1. YPdAu4 [R3m]: r2SCAN a-axis length 5.436 angstrom, c lattice constant 13.33 angstrom
2. orthorhombic AlGa$_{3}$P$_{3}$As (010) surface [Pmm2], 9.7 Å film: PET-OMat-S+D3(BJ) (machine-learned potential) surface energy γ 1.0 J m⁻²